First-principles data

Crystal, Space group, System, Theory, Result
magnesium gallium telluride MgGa2Te4, "I-4, tetragonal", neutral Te vacancy, r²SCAN+rVV10, vacancy-induced Δμ_tot 0.00 Bohr magnetons
L12 MnNi3, -, F interstitial defect, r²SCAN, binding energy of a single interstitial F atom -0.71 eV; relaxation volume of one F interstitial 15.3 Å³; change in total magnetic moment of the cell on adding one F atom 1.76 Bohr magnetons
sodium zinc sulfide Na2Zn2S3, "P21/c, monoclinic", (10-2) surface plane, r²SCAN+rVV10, ionization energy 4.86 eV
AlAsS3, "C2/m, monoclinic", -, optB86b-vdW, enthalpy of formation -0.63 eV atom⁻¹
Cd2TiO4, Pbam, -, HSE06, "computed smallest direct band-gap energy E_g,dir 3.10 eV; computed E_g^SOC 3.09 eV"
In3AsS2, "Pmma, orthorhombic", -, r²SCANh, "computed smallest direct band-gap energy E_g,dir 1.31 eV; computed E_g^SOC 1.30 eV; density ρ 4.64 g/cm3"
hafnium tin antimonide Hf2SnSb3, "Pmn21, orthorhombic", -, r²SCAN+rVV10, incompressibility 97 GPa
Mo3Al2C, P4132, (110) surface, r²SCAN, r²SCAN adsorption energy of O -1.60 eV; r²SCAN adsorption energy of N -1.34 eV; E_ads(N) − E_ads(O) (r2SCAN) 0.257 eV